Calculated properties

CoNiCu (space group C2/m) was studied in DFT-PBE (remark: doubtful: it includes the strain energy of another functional's geometry), where its formation energy per atom equals 0.07 eV per atom.
Within DFT (LDA), the LiAgF2 (100) surface (space group Pmn2_1) (film 9.4 angstroms in thickness) (remark: doubtful: it includes the strain energy of another functional's geometry) is found to have an E_surf of 0.42 J/m2.
Within PET-OMat-S (machine-learned potential), ordered W0.5Mo0.5N (space group P3m1) is found to have an incompressibility of 369 GPa.
Within DFT-PBE, the ordered Hg0.5Zn0.5Te (11-20) surface (space group P3m1) (film 6.8 angstroms in thickness) is found to have an E_surf of 0.12 J/m2.